crystal	symmetry	case	theory	remark	surface energy [J/m2]	measured
cupric oxide (CuO)	P4$_2$/mmc, No. 131	(101) surface, slab thickness = 5.0 Å	PBE+D3(BJ)	doubtful: it includes the strain energy of another functional's geometry	1.20	-
WTiO$_4$(100) slab	I$\bar{4}$m2, No. 119	slab thickness = 3.9 Å	PBEsol+U	doubtful: it includes the strain energy of another functional's geometry	0.97	-
CsCl-type TiRu(110) slab	-	slab thickness = 13.1 Å	DFT (PBEsol)	doubtful: it includes the strain energy of another functional's geometry	2.84	-
marcasite-type iron diselenide(010) slab	Pnnm, No. 58	slab thickness = 11.6 Å	DFT (PBEsol)	doubtful: it includes the strain energy of another functional's geometry	1.21	-
ordered Ga$_{0.5}$Al$_{0.5}$As(11$\bar{2}$0) slab	P3m1, No. 156	slab thickness = 4.0 Å	PET-OMat-S+D3(BJ) (machine-learned potential)	-	0.73	-
Pb3Se2Te	I4/mmm	(110) surface, 6.2 Å film	PET-OMat-S (machine-learned potential)	-	0.08	-
ordered NiGe$_{0.5}$Si$_{0.5}$(100) slab	Pmn2$_1$, No. 31	slab thickness = 6.8 Å	DFT-LDA	-	2.19	-
GeSiCSn	P3m1	(11-20) surface, 3.7 Å film	PET-OMAD-S (machine-learned potential)	-	0.92	-
Ta2BP	R-3m	(11-20) surface, 10.0 Å film	r2SCAN meta-GGA	-	2.56	-
ScTaC$_2$(11$\bar{2}$0) slab	R$\bar{3}$m, No. 166	slab thickness = 4.8 Å	DFT (PBEsol)	-	3.64	-
ordered Ga$_{1.5}$Al$_{1.5}$As$_{1.5}$Sb$_{0.5}$Bi(010) slab	Cm, No. 8	slab thickness = 6.4 Å	DFT (PBE)	-	0.45	-
PdSb2	Pa-3	(111) surface, 11.2 Å film	DFT (PBE)	doubtful: it includes the strain energy of another functional's geometry	0.82	-
D019 WCo$_3$(0001) slab	-	slab thickness = 8.1 Å	DFT (PBE)	doubtful: it includes the strain energy of another functional's geometry	2.99	-
Rb$_2$NaCoF$_6$(110) slab	Fm$\bar{3}$m, No. 225	slab thickness = 6.1 Å	DFT (PBE)	-	0.35	-
B20 nickel monosilicide(001) slab	P2$_1$3, No. 198	slab thickness = 6.8 Å	r2SCAN meta-GGA	doubtful: it includes the strain energy of another functional's geometry	1.03	-
NbWSi$_4$(100) slab	C2/m, No. 12	slab thickness = 16.1 Å	PET-MAD-S 1.6 (machine-learned potential)	-	2.04	-
sodium metathioborate (NaBS$_2$)	P2$_1$/c, No. 14	(110) surface, slab thickness = 8.5 Å	DFT (PBEsol)	-	0.33	-
hexagonal WSi2	P6222	(0001) surface, 4.4 Å film	MS2	doubtful: it includes the strain energy of another functional's geometry	2.42	-
LiNiOS	P3m1	(11-20) surface, 7.5 Å film	DFT (PBE)	doubtful: it includes the strain energy of another functional's geometry	0.89	-
Cd	Fm-3m	(001) surface, 13.5 Å film	SevenNet-0 (machine-learned potential)	-	0.38	Cd (phase not stated): mean surface energy = 0.67 J/m² (573 K)
ordered InP$_{0.6}$Sb$_{0.4}$(100) slab	I$\bar{4}$m2, No. 119	slab thickness = 6.5 Å	PBE+D3	doubtful: it includes the strain energy of another functional's geometry	0.67	-
Fe$_2$SbAsS$_2$(010) slab	Pc, No. 7	slab thickness = 11.6 Å	MACE-MPA-0 (machine-learned potential)	-	0.80	-
CoWP(001) slab	Pnma, No. 62	slab thickness = 6.7 Å	DFT (PBEsol)	-	2.85	-
ScTaFe$_2$(110) slab	Fm$\bar{3}$m, No. 225	slab thickness = 6.4 Å	DFT (PBEsol)	doubtful	2.56	-
SrYCoO4	I4mm	(100) surface, 9.2 Å film	DFT (PBEsol)	-	1.28	-
RuCoSi$_2$(001) slab	P2$_1$, No. 4	slab thickness = 13.7 Å	DFT (PBE)	doubtful: it includes the strain energy of another functional's geometry	1.84	-
Ge3STe2	Cm	(010) surface, 8.1 Å film	DFT (PBE)	doubtful: it includes the strain energy of another functional's geometry	0.17	-
WMo3	P4/mmm	(110) surface, 4.5 Å film	DFT (PBE)	-	2.80	-
MnCu$_2$(0001) slab	P$\bar{3}$m1, No. 164	slab thickness = 6.2 Å	DFT-LDA	doubtful	2.10	-
fluorite-type nickel disilicide(111) slab	-	slab thickness = 12.6 Å	DFT (PBE)	-	1.00	-
HfMoN$_2$(11$\bar{2}$0) slab	P$\bar{6}$m2, No. 187	slab thickness = 9.0 Å	DFT (PBE)	doubtful: it includes the strain energy of another functional's geometry	1.27	-
TiTaSi$_4$(110) slab	F222, No. 22	slab thickness = 8.3 Å	DFT (PBEsol)	-	2.71	-